Simulation summary

Q: What does B3LYP give for RbSb in P212121?
A: The calculated band gap is 1.41 eV.
Experiment gives it a band gap of 0.88 eV.